We ran r²SCAN+rVV10 on Zn2SiSe4(001) (I-4, no. 82) and found that its γ_surf is 0.63 J/m².